Calculated properties

the reaction MoO(OH)(g) → MoO(g) + OH(g) was studied in ωB97M-V//ωB97X-D3(BJ) (remark: not checked against measurements), where its BDE at 0 K equals 4.95 eV.
Within PBE0-D3(BJ)//ωB97X-D3(BJ), the splitting of a free SnHF₂ molecule into neutral SnHF and F fragments (remark: not checked against measurements) is found to have a BDE at 0 K of 3.47 eV.
the gas-phase dissociation Ru(allyl)2(CO) → Ru(allyl)(CO) + allyl was studied in B2GP-PLYP-D3(BJ)//ωB97X-D3(BJ) (remark: not checked against measurements), where its BDE at 0 K equals 3.12 eV.
Within ωB97M-V//ωB97X-D3(BJ), the gas-phase dissociation MnH(CO) → Mn(CO) + H (remark: not checked against measurements; a ligand is only loosely held, with no true bond) is found to have a BDE at 0 K of 2.14 eV.
Within PBE0-D3(BJ)//ωB97X-D3(BJ), the gas-phase dissociation GeCpCl3 → GeCl3 + Cp (remark: not checked against measurements) is found to have a BDE at 0 K of 2.47 eV.
the gas-phase dissociation Pd(allyl)F → Pd(allyl) + F was studied in r2SCAN-D4//ωB97X-D3(BJ) (remark: not checked against measurements), where its BDE at 0 K equals 4.68 eV.
Within B2GP-PLYP-D3(BJ)//ωB97X-D3(BJ), the gas-phase dissociation SiCl2(thf) → SiCl2 + THF (thf: tetrahydrofuran) (remark: not checked against measurements) is found to have a BDE at 0 K of 0.84 eV.
Within ωB97M-V//ωB97X-D3(BJ), the gas-phase dissociation GaMe2(SiCl3) → GaMe2 + SiCl3 (remark: not checked against measurements) is found to have a BDE at 0 K of 3.14 eV.